formula	space group	system	theory	formation energy with Fermi level at valence band top (charge 0) [eV]
ordered Mg$_{0.125}$Zn$_{0.875}$O	P3m1	antisite Zn on the Mg sublattice ($\mathrm{Zn_{Mg}}$), growth conditions giving the lowest defect formation energy	r2SCAN with HSE06 band edges	-0.10